With r2SCAN, we obtain for the Σ5 (310)[001] symmetric tilt grain boundary in rock-salt HfN (remark: a lower structure may exist) a shortest Hf–Hf interatomic distance of 2.97 Å, a shortest Hf–N interatomic distance of 2.13 Å and a shortest N–N interatomic distance of 3.00 Å.
With r2SCAN, we obtain for the (314̄4) twin boundary of HCP Hf a shortest Hf–Hf interatomic distance of 2.80 Å.